Computed values

potassium hexafluoroaurate(V) (R$\bar{3}$m, rhombohedral), in the KAsF$_6$ lattice by PBEsol (remark: doubtful) -> mean distance to the nearest neighbour 2.023 Å, mean distance from the Au site to its 6 nearest neighbours 1.914 Å
RuWTiC (P$\bar{6}$m2, hexagonal), in the HfWRuC lattice by r²SCAN -> mean distance to the nearest neighbour 2.316 Å, mean distance from the Ti site to its 3 nearest neighbours 2.166 Å
rock-salt magnesium monosulfide (Fm$\bar{3}$m, cubic), [110] axis strained by +3%, remaining dimensions unchanged by PBEsol -> mean distance to the nearest neighbour 2.590 Å, shortest distance from S to its first shell of neighbours 2.590 Å, longest distance from S to its first shell of neighbours 2.629 Å
AuTa$_3$ (Pm$\bar{3}$n, cubic), in the Zr$_3$Au lattice by PBEsol -> mean distance to the nearest neighbour 2.804 Å, mean distance from the Ta site to its 14 nearest neighbours 3.166 Å
InFe$_2$V (Fm$\bar{3}$m, cubic), in the VFe$_2$Al lattice by PBEsol -> mean distance to the nearest neighbour 2.442 Å, mean distance from the In site to its 8 nearest neighbours 2.442 Å
rock-salt magnesium selenide (Fm$\bar{3}$m, cubic), [110] axis strained by +3%, remaining dimensions unchanged by PBEsol -> mean distance to the nearest neighbour 2.725 Å, shortest distance from Se to its first shell of neighbours 2.725 Å, longest distance from Se to its first shell of neighbours 2.766 Å
LiBO2 (I-42d), +1.5% biaxial strain in the (001) plane, other dimensions held by PBEsol -> mean distance to the nearest neighbour 1.617 Å, shortest distance from O to its first shell of neighbours 1.493 Å, longest distance from O to its first shell of neighbours 1.493 Å
Pd$_2$HfSi$_2$ (I4/mmm, tetragonal), in the HfNi$_2$Si$_2$ lattice by PBEsol -> mean distance to the nearest neighbour 2.324 Å, mean distance from the Pd site to its 4 nearest neighbours 2.295 Å